crystal & case & theory & remark & minimum temperature of the ALD window, scanned from 50 to 400 °C [°C] \\
\hline
thermal ALD of Rh on Rh(111) from Rh(hfac)(CO)2, then O2, then H2 & doses: 10 Pa for 2 s then 100 Pa for 10 s then 100 Pa for 10 s, with 5 s purges, hfac: hexafluoroacetylacetonate & a mean-field microkinetic model on r2SCAN+rVV10//rev-vdW-DF2 (worse than guessing on published processes) & this model missed its lab check; depends on steps whose barriers are unknown; the model has no sink for the precursor's carbon, so any that stays limits growth; the slab's lower magnetic state isn't used & 100 \\
thermal ALD of ruthenium films on Ru(0001) from the amidinate precursor Ru(Me-amd)2(CO)2 with N2O as the second reactant & doses: 10 Pa for 2 s then 100 Pa for 10 s, with 5 s purges, Me-amd: N,N'-dimethylacetamidinate & a mean-field microkinetic model on optB88-vdW//rev-vdW-DF2 (worse than guessing on published processes) & this model missed its lab check; the model has no sink for the precursor's carbon, so any that stays limits growth & 300 \\